First-principles data

rev-vdW-DF2 run on NO on Ir(211), surface cell area 1.09 nm² finished: φ (coverage 7.3 nm⁻²) = 5.47 eV, mean atoms-in-molecules (Bader) net charge per adsorbate at 7.3 per square nanometre = -0.33 e, φ (coverage 9.1 nm⁻²) = 5.72 eV, mean atoms-in-molecules (Bader) net charge per adsorbate at 9.1 per square nanometre = -0.33 e, φ (coverage 11.0 nm⁻²) = 5.75 eV, mean atoms-in-molecules (Bader) net charge per adsorbate at 11.0 per square nanometre = -0.33 e
DFT (r2SCAN) run on RhAl (rhodium aluminide) (Pm-3m), free-standing 0.48 nm diameter [100] nanowire, 4 atoms/cell, cell formula Al2Rh2 (remark: this method missed its lab check on elements' work functions; magnetic here, unlike the bulk, perhaps spuriously) finished: workfunction ϕ = 3.99 eV
rev-vdW-DF2 run on an adlayer of SiCl on W(110), 1.14 nm² cell (remark: a forced packing, past saturation) finished: φ (coverage 12.3 nm⁻²) = 4.99 eV, mean atoms-in-molecules (Bader) net charge per adsorbate at 12.3 per square nanometre = -0.12 e, φ (coverage 14.1 nm⁻²) = 4.37 eV, mean atoms-in-molecules (Bader) net charge per adsorbate at 14.1 per square nanometre = -0.13 e
rev-vdW-DF2 run on an adlayer of EtCp on Ni/Si-terminated NiSi(010) (axes b < a < c), 1.73 nm² cell (remark: lies above a mixture of thinner and denser layers in rev-vdW-DF2) finished: φ (coverage 4.0 nm⁻²) = 3.79 eV, mean atoms-in-molecules (Bader) net charge per adsorbate at 4.0 per square nanometre = -0.63 e
r²SCAN+rVV10 run on pseudomorphic Pd overlayer on Al(111), 2 ML finished: vacuum level relative to the Fermi level = 5.37 eV, shortest interfacial bond length to substrate Al = 2.50 Å, absolute value of the Hirshfeld-projected spin moment per atom, top layer = 0.00 μ_B, d-band center of the topmost atomic layer (E_F = 0) = -1.63 eV
rev-vdW-DF2//r²SCAN+rVV10 run on H/Ni(100) with 4.2 H atoms nm⁻² adsorbed on the originally clean surface, 0.96 nm² surface cell (remark: a rebuilt layer, which a real surface needn't reach; its electronic state is in doubt; r2SCAN+rVV10 missed its lab check on level shifts) finished: vacuum level relative to the Fermi level = 5.19 eV, Δφ vs. the unmodified surface = 0.00 eV
rev-vdW-DF2 run on atomic hydrogen adsorbed as a layer on Pt(111), surface cell area 1.29 nm² finished: φ (coverage 0.8 nm⁻²) = 5.93 eV, mean atoms-in-molecules (Bader) net charge per adsorbate at 0.8 per square nanometre = -0.05 e, φ (coverage 2.3 nm⁻²) = 5.89 eV, mean atoms-in-molecules (Bader) net charge per adsorbate at 2.3 per square nanometre = -0.05 e, φ (coverage 4.7 nm⁻²) = 5.81 eV, mean atoms-in-molecules (Bader) net charge per adsorbate at 4.7 per square nanometre = -0.04 e
PBEsol on rescaled r²SCAN geometries run on NiAl (nickel monoaluminide) (Pm-3m), free-standing 0.42 nm diameter [111] nanowire, 6 atoms/cell, cell formula Al3Ni3 (remark: this method missed its lab check on elements' work functions) finished: workfunction ϕ = 4.20 eV
rev-vdW-DF2 run on acetylacetonate adlayer on the Co/Si-terminated CoSi2(110) slab, 1.62 nm² cell, acac: acetylacetonate (remark: the surface itself rearranges) finished: φ (coverage 4.9 nm⁻²) = 3.58 eV, mean atoms-in-molecules (Bader) net charge per adsorbate at 4.9 per square nanometre = -0.87 e
rev-vdW-DF2 run on an adlayer of CH3O on Si-terminated ZrSi2(021) (axes c < a < b), 0.92 nm² cell (remark: the surface itself rearranges; lies above a mixture of thinner and denser layers in rev-vdW-DF2) finished: φ (coverage 4.4 nm⁻²) = 3.50 eV, mean atoms-in-molecules (Bader) net charge per adsorbate at 4.4 per square nanometre = -0.84 e
r²SCAN+rVV10 run on Cl/Ag(111) with 13.9 Cl atoms nm⁻² adsorbed on the originally clean surface, 0.86 nm² surface cell (remark: a rebuilt layer, which a real surface needn't reach; this method missed its lab check on level shifts) finished: vacuum level relative to the Fermi level = 5.96 eV, Δφ vs. the unmodified surface = 1.45 eV
rev-vdW-DF2 run on adlayer of CoCp on Co(0001), surface cell area 0.85 nm² (remark: lies above a mixture of thinner and denser layers in rev-vdW-DF2) finished: φ (coverage 2.4 nm⁻²) = 3.97 eV, mean atoms-in-molecules (Bader) net charge per adsorbate at 2.4 per square nanometre = -0.22 e
DFT (r2SCAN) run on RhSi (Pnma), free-standing 0.43 nm diameter [100] nanowire, 6 atoms per repeat, as Rh3Si3 (remark: this method missed its lab check on elements' work functions; partly reconstructed from the ideal cut) finished: workfunction ϕ = 3.90 eV
r²SCAN+rVV10 run on Cu(111) (clean surface), inhibitor layer of pyrrole (bound by pyrrole → C4H4N* + ½ H2), lateral cell area 1.48 nm², 0.7 molecules per square nanometre finished: electronic work function (eWF) = 4.55 eV
r²SCAN+rVV10 run on N/Mo(110) with 4.8 N atoms nm⁻² adsorbed on the originally clean surface, 0.84 nm² surface cell (remark: this method missed its lab check on level shifts) finished: vacuum level relative to the Fermi level = 4.92 eV, Δφ vs. the unmodified surface = 0.26 eV
rev-vdW-DF2 run on overlayer of CH on Si-terminated C54-phase TiSi2(111), surface cell area 1.36 nm² finished: φ (coverage 0.7 nm⁻²) = 4.61 eV, mean atoms-in-molecules (Bader) net charge per adsorbate at 0.7 per square nanometre = -1.78 e, φ (coverage 2.2 nm⁻²) = 4.50 eV, mean atoms-in-molecules (Bader) net charge per adsorbate at 2.2 per square nanometre = -1.81 e, φ (coverage 4.4 nm⁻²) = 4.36 eV, mean atoms-in-molecules (Bader) net charge per adsorbate at 4.4 per square nanometre = -1.82 e
DFT (r2SCAN) run on Ta (tantalum) (Im-3m), free-standing 2.98 nm thick (100) film, number of atomic layers N = 18 (remark: this method missed its lab check on elements' work functions) finished: workfunction ϕ = 3.78 eV
r²SCAN+rVV10 run on Ru(0001) (clean surface), inhibitor layer of 1-hexyne (bound by BuCCH → C6H9* + ½ H2), lateral cell area 1.57 nm², 0.6 molecules per square nanometre finished: electronic work function (eWF) = 4.63 eV
DFT (r2SCAN) run on Os (osmium) (P6_3/mmc), free-standing 0.73 nm diameter [0001] nanowire, 13-atom repeat unit (remark: this method missed its lab check on elements' work functions; magnetic here, unlike the bulk, perhaps spuriously) finished: workfunction ϕ = 4.73 eV
r²SCAN+rVV10 run on initially bare Al(111), after adsorbing 7.3 I per nm², 0.83 nm² cell (remark: a rebuilt layer, which a real surface needn't reach; this method missed its lab check on level shifts) finished: vacuum level relative to the Fermi level = 5.39 eV, Δφ vs. the unmodified surface = 1.20 eV
rev-vdW-DF2 run on NH2 adsorbed on Ni-terminated δ-Ni2Si(100) (axes b < a < c), surface cell area 1.05 nm² finished: φ (coverage 1.0 nm⁻²) = 4.48 eV, mean atoms-in-molecules (Bader) net charge per adsorbate at 1.0 per square nanometre = -0.62 e, φ (coverage 3.8 nm⁻²) = 3.48 eV, mean atoms-in-molecules (Bader) net charge per adsorbate at 3.8 per square nanometre = -0.66 e, φ (coverage 5.7 nm⁻²) = 2.90 eV, mean atoms-in-molecules (Bader) net charge per adsorbate at 5.7 per square nanometre = -0.67 e
r²SCAN+rVV10 run on pseudomorphic Cu on Au(110), 2 monolayers (remark: two layers have merged into one denser, buckled layer) finished: vacuum level relative to the Fermi level = 4.67 eV, shortest interfacial bond length to substrate Au = 2.62 Å, Bader partial charge per atom in the first layer = 0.11 e, absolute value of the Hirshfeld-projected spin moment per atom, top layer = 0.00 μ_B, d-band center of the topmost atomic layer (E_F = 0) = -2.23 eV
rev-vdW-DF2 run on layer of adsorbed OH on N-terminated ε-TaN(10-11), surface cell area 1.12 nm² finished: φ (coverage 7.1 nm⁻²) = 3.93 eV, mean atoms-in-molecules (Bader) net charge per adsorbate at 7.1 per square nanometre = -0.62 e, φ (coverage 8.9 nm⁻²) = 4.27 eV, mean atoms-in-molecules (Bader) net charge per adsorbate at 8.9 per square nanometre = -0.62 e, φ (coverage 10.7 nm⁻²) = 4.62 eV, mean atoms-in-molecules (Bader) net charge per adsorbate at 10.7 per square nanometre = -0.60 e
RPBE on rescaled PBEsol geometries run on CoAl (cobalt aluminide) (Pm-3m), free-standing 4.99 nm thick (110) film, number of atomic layers N = 25 (remark: this method missed its lab check on elements' work functions) finished: workfunction ϕ = 4.72 eV
rev-vdW-DF2 run on an adlayer of CHC on Si-terminated NiSi2(111), 1.15 nm² cell (remark: the surface itself rearranges) finished: φ (coverage 13.0 nm⁻²) = 3.42 eV, mean atoms-in-molecules (Bader) net charge per adsorbate at 13.0 per square nanometre = -1.39 e
r²SCAN+rVV10 run on pseudomorphic Nb overlayer on Fe(100), coverage of 1 monolayer finished: vacuum level relative to the Fermi level = 4.66 eV, shortest interfacial bond length to substrate Fe = 2.64 Å, Bader partial charge per atom in the first layer = 0.27 e, absolute value of the Hirshfeld-projected spin moment per atom, top layer = 0.21 μ_B, d-band center of the topmost atomic layer (E_F = 0) = 0.57 eV
rev-vdW-DF2 run on an adlayer of HfCp on Si-terminated HfSi(210) (axes b < c < a), 1.07 nm² cell (remark: a forced packing, past saturation) finished: φ (coverage 5.6 nm⁻²) = 3.37 eV, mean atoms-in-molecules (Bader) net charge per adsorbate at 5.6 per square nanometre = 0.13 e
rev-vdW-DF2 run on cyclopentadienyl on the Rh(211) surface, surface cell area 1.78 nm² (remark: a forced packing, past saturation) finished: φ (coverage 5.1 nm⁻²) = 4.27 eV, mean atoms-in-molecules (Bader) net charge per adsorbate at 5.1 per square nanometre = -0.25 e
rev-vdW-DF2 run on C2H5 adlayer on Al-terminated RuAl(100), surface cell area 1.07 nm² finished: φ (coverage 0.9 nm⁻²) = 3.64 eV, mean atoms-in-molecules (Bader) net charge per adsorbate at 0.9 per square nanometre = -0.80 e, φ (coverage 2.8 nm⁻²) = 4.02 eV, mean atoms-in-molecules (Bader) net charge per adsorbate at 2.8 per square nanometre = -0.78 e, φ (coverage 3.7 nm⁻²) = 4.12 eV, mean atoms-in-molecules (Bader) net charge per adsorbate at 3.7 per square nanometre = -0.77 e
rev-vdW-DF2 run on an adlayer of SiF on Si-terminated TaSi2(10-12), 1.53 nm² cell (remark: the surface itself rearranges; lies above a mixture of thinner and denser layers in rev-vdW-DF2) finished: φ (coverage 5.9 nm⁻²) = 5.85 eV, mean atoms-in-molecules (Bader) net charge per adsorbate at 5.9 per square nanometre = -0.16 e
PBEsol on rescaled r²SCAN geometries run on ZrN (zirconium nitride) (Fm-3m), free-standing 0.62 nm diameter [111] nanowire, 20 atoms/cell, cell formula Zr10N10 (remark: this method missed its lab check on elements' work functions; counted from a Fermi level inside its gap) finished: workfunction ϕ = 3.15 eV
RPBE on rescaled r²SCAN geometries run on IrAl (Pm-3m), free-standing 0.64 nm thick (110) film, thickness: 3 atomic layers, adsorbate: F (ordered, top side only), coverage: 7.9 atoms/nm² (remark: this method missed its lab check on elements' work functions) finished: work function Φ averaged over both faces = 5.47 eV